First-principles data

PET-MAD-S 1.6 (machine-learned potential) predicts that orthorhombic Ca3Zn (space group Pnma) has a volume of 34.1 Å³/atom.
PBEsol gives orthorhombic V3Mo2Ru (space group Cmmm) an elastic Debye temperature of 477.8 K.
SCAN gives tetragonal ZrPd2Si2 (space group I4/mmm) a density of states within about 0.4 eV of the Fermi level of 0.485 states/eV per atom.
LDA predicts that tetragonal WPtNi (space group I4mm) has a density of states within about 0.2 eV of the Fermi level of 0.862 states/eV per atom and a mean Fermi velocity of 3.874 10⁵ m/s.
HSE06 predicts that AgBi2SbTe4 (space group I4/mmm) (remark: doubtful: the cell and its end members may not have kept one structure) has an energy of mixing from AgSb3Te4 and AgBi3Te4 in the I4/mmm structure of 6.298 meV/atom.
HSE06 predicts that tetragonal PtRhNiAl3 (space group I4/mmm) has a calculated band gap of 0.00 eV.
r2SCAN predicts that triclinic SrAs2Se3S (space group P1) has a mean distance from Se to its nearest neighbour of 2.412 Å.
r2SCAN+D3(BJ) predicts that neutral B at an interstitial site in tetragonal Rh8Pd (space group I4/mmm) (supercell of 27 atoms, under rhodium-rich conditions) has a formation energy of -0.12 eV.
LAK gives a neutral Zr antisite on the Hf site in trigonal HfZr2S4Se2 (space group P-3m1) (pure-element reservoirs, 63-atom supercell) (remark: doubtful: it includes the strain energy of another functional's geometry) a formation energy of 0.09 eV.
PBEsol predicts that rhombohedral Zn2In2O5 (space group R3m) has a volume of 12.9 Å³/atom.
PBEsol predicts that the (110) surface of ZrTa2NbN4 (space group P4mm) (8.8 Å film) has a density of states within about 0.2 eV of the Fermi level of 0.409 states/eV per atom.
BLYP predicts that the (0001) surface of AgCu8 (space group R-3) (12.5 Å film) (remark: doubtful: it includes the strain energy of another functional's geometry) has a surface energy of 1.19 J/m2.